Computed values

Calculations on MgGa2S2Se2 (C2) ((001)-plane biaxial strain: +2.25%, cell clamped out of plane) with PBEsol yield a mean distance to the closest neighbouring atom of 2.366 Å, a min. Ga–1NN distance of 2.305 Å and a maximum first-shell bond length around gallium of 2.425 Å. Calculations on HfVSn2S8 (C2/m) (on the lattice of TiVSn2S8) with PBEsol yield a mean distance to the closest neighbouring atom of 2.442 Å and an average distance from the Hf site to its 6 nearest neighbors of 2.510 Å. With PBEsol, we obtain for IrPdNi2Si2Ge2 (Pm) ((001)-plane biaxial strain: +1.5%, cell clamped out of plane) a mean distance to the closest neighbouring atom of 2.366 Å, a min. Si–1NN distance of 2.306 Å and a maximum first-shell bond length around silicon of 2.809 Å. Calculations on ordered Hf0.5Zr0.5C (R-3m) ((0001)-plane biaxial strain: -1.5%, cell clamped out of plane) with PBEsol yield a mean distance to the closest neighbouring atom of 2.292 Å, a min. Zr–1NN distance of 2.305 Å and a maximum first-shell bond length around zirconium of 2.308 Å. With PBE, we obtain for Li5Ta4O8 (F-43m) (remark: doubtful: the cells may differ in a second way, such as a distortion that only some of them made, so their differences needn't come from the stated change) a mean distance to the closest neighbouring atom of 1.972 Å, a unit-cell edge length a of 8.658 Å and an average distance from the Ta site to its 6 nearest neighbors of 2.202 Å. With PBEsol, we obtain for BiF3 (bismuth fluoride) (Pnma) (remark: doubtful) a mean distance to the closest neighbouring atom of 2.358 Å and a shortest distance between bismuth and a neighbouring atom of 2.352 Å. With LDA, we obtain for the Pt-Cu-Al compound Pt2CuAl (P4/mmm) (uniaxial [110] strain of +3%, laterally clamped) a mean distance to the closest neighbouring atom of 2.636 Å, a min. Al–1NN distance of 2.636 Å and a maximum first-shell bond length around aluminum of 2.848 Å. Calculations on HfCo2Cu (P3m1) (on the lattice of TiCo2Cu) with PBEsol yield a mean distance to the closest neighbouring atom of 2.423 Å and an average distance from the Hf site to its 12 nearest neighbors of 2.650 Å.